DFT results

formula, symmetry, case, functional, remark, result
(001)-oriented polar orthorhombic Hf₀.₅Zr₀.₅O₂ (space group Pca2_1) between short-circuited (110)-oriented molybdenum electrodes, -, "8-cation-plane ordered-alloy film, bcc Mo electrodes strained to the film's in-plane lattice, abrupt monodomain model, P referenced to cubic fluorite, P pointing up (bottom to top), one H interstitial between cation planes 1 and 2 counted from the bottom, 1 per 79 Å², charge-neutral supercell, layers numbered from the interface P points away from", r2SCAN+rVV10, not checked against measurements, Fermi-level-referenced band shift from the defect at cation plane 1 -0.16 eV; Fermi-level-referenced band shift from the defect at cation plane 2 -0.23 eV; Fermi-level-referenced band shift from the defect at cation plane 3 -0.23 eV; Fermi-level-referenced band shift from the defect at cation plane 4 -0.18 eV; Fermi-level-referenced band shift from the defect at cation plane 5 -0.14 eV; Fermi-level-referenced band shift from the defect at cation plane 6 -0.09 eV
HfSiO4, I41/amd, "F on O's site next to a vacancy of Hf, charge 0, spin 1/2, about C1 symmetry, nucleus: F with 1 Si at 1.62 Å and 1 Hf at 2.46 Å, part of the defect, 3.14 Å from the atom with the most spin", HSE, this charge is never the stable one; in a test radical the isotropic part was over 25% off the all-electron value, ¹⁹F isotropic hfc constant -0.60 MHz; ¹⁹F axial hyperfine parameter (A∥ − a_iso)/2 2.92 MHz
Co(CH₂CHCH₂) on the Co/Si-terminated (110) surface of CoSi₂, -, -, rev-vdW-DF2, this method missed its lab check, "E_f [reference phases: Co(s), CH₄(g), H₂(g)] 1.39 eV"
wurtzite AlN, P63mc, "B on Al's site next to a vacancy of N, charge +2, spin 1/2, about Cs symmetry, nucleus: B with 3 N at 1.52 to 1.53 Å, part of the defect, 3.68 Å from the atom with the most spin", PBEsol on HSE06 geometries, -, a_iso(¹¹B) -0.29 MHz; A_dip(¹¹B) (A∥ = A_iso + 2A_dip) 0.95 MHz; boron-11 quadrupole coupling constant (QCC) 3.37 MHz; Voronoi spin population of the atom 0.040 electrons
CF/m-HfO₂(1̄11) (clean surface), -, "coverage 0.76 per nm², reacted: split into C (on Hf and O) and F (on Hf), 1 C-F bond opened", HSE06-D3//r2SCAN+rVV10, not checked against measurements; other products may be lower, reactive adsorption energy relative to the gas-phase molecule (negative = exothermic) -3.88 eV
Ta4 cluster on Pt(111), -, energetically preferred flat adsorption geometry, r2SCAN+rVV10, the program warned about an electronic state, "shortest Ta-Ta distance in the cluster 2.66 angstrom; distance to the nearest surface Pt atom 2.42 angstrom; sum of the Bader charges of the cluster atoms 3.44 e; net Hirshfeld spin moment of the cluster 1.0 μB; metal–support adhesion energy of the whole cluster, with the free cluster held in its adsorbed shape (positive if bound) 19.06 eV"
bare rutile TiO₂(110), -, "ordered monolayer of the phosphonic acid C12H11O3P (R-PO(OH)2 → RPO3H* + H*, R = biphenyl-4-yl, H* on a surface anion), coverage 2.61 molecules nm⁻², 1 per surface cell", optB88-vdW on rev-vdW-DF2 geometries, this kind of calculation missed its lab check; sensitive to the slab's thickness; such changes were mostly too negative, "work function shift ΔΦ on coating (vacuum-level step, excluding band bending) -1.22 eV"
ZB InP, -, "V_In–O_P center, charge -1, spin 1/2, about Cs symmetry, nucleus: In with 4 P at 2.55 to 2.57 Å, 2.55 Å from the atom with the most spin", HSE, the isotropic part lacks core polarization, A(¹¹⁵In) principal value (smallest in magnitude) -98.0 MHz; ¹¹⁵In A-tensor principal component (middle in magnitude) -98.9 MHz; A(¹¹⁵In) principal value (largest in magnitude) -103 MHz